Calculated properties

1. rubidium actinium uranium selenide Rb3Ac2USe6 (space group C2/m): r2SCAN+rVV10 effective mass of electrons 0.53 m_e
2. vanadium manganese iron silicide VMnFeSi (space group F-43m): r2SCAN meta-GGA Im ε_inter at ħω = 3 eV 40, Im ε_inter at ħω = 5 eV 9.9
3. Ag-Au compound Ag2Au (space group Immm): r2SCAN meta-GGA (remark: metallic, and in good metals electrons carry most of the heat) electronic heat conductivity λe at 300 K by the Wiedemann–Franz–Lorenz law 270 W/mK, Pugh's ratio B/G 4.00, longitudinal elastic wave velocity (vl) 3.48 km s⁻¹, transverse wave speed cT 1.50 km s⁻¹, mean sound speed 1.70 km s⁻¹, Debye temp. 196 K, κL,min 0.54 W/mK
4. La2MgFe2 (space group Cmmm): r2SCAN meta-GGA magnetization M 0.82 μB per atom